DFT results

Task: estimate the LDA result for Ti-doped polar orthorhombic HfO2 (Pca2₁) with Ti on 12.5% of cation sites ((111) film at 0% biaxial strain, one quasi-random Hf28Ti4O64 cell, uniform polarization reversal with the polar and spacer layers swapping roles) (remark: not checked against measurements).
Answer: switching barrier E_b 89.8 meV per formula unit, energy of the switched state relative to the initial state, with the dopant sites unchanged 0.3 meV per formula unit and half of the polarisation reversal 2P_s along the c-axis 58.6 μC/cm²

Q: What does r²SCAN give for Hf0.5Zr0.5O2:Ca (Pca2₁, 6.25% cation-site substitution, 3.12% of O sites vacant for charge balance) ((001) film at +2% biaxial strain, one quasi-random Hf15Zr15Ca2O62 cell, uniform polarization reversal with the polar and spacer layers swapping roles) (remark: not checked against measurements)?
A: The switching barrier E_b is 27.1 meV per formula unit, the energy of the switched state relative to the initial state, with the dopant sites unchanged is 26.7 meV per formula unit and the half of the polarisation reversal 2P_s along the c-axis is 35.5 μC/cm².

Q: What does HSE06 on r2SCAN+rVV10 geometries give for wurtzite GaN with Sr on 8.33% of the cation sites and Hf on 8.33% of the cation sites (stress-free, one quasi-random Ga40Sr4Hf4N48 cell, uniform polarization reversal through the layered hexagonal structure) (remark: not checked against measurements)?
A: The switching barrier E_b is 387.2 meV per formula unit.

Task: estimate the HSE06 on r2SCAN+rVV10 geometries result for HfO2:Y (Pca2₁, 6.25% cation-site substitution, 1.56% of O sites vacant for charge balance) ((111) film at -3% biaxial strain, one quasi-random Hf30Y2O63 cell, uniform polarization reversal with oxygen crossing the cation planes, through Pbcm) (remark: not checked against measurements).
Answer: switching barrier E_b 167.7 meV per formula unit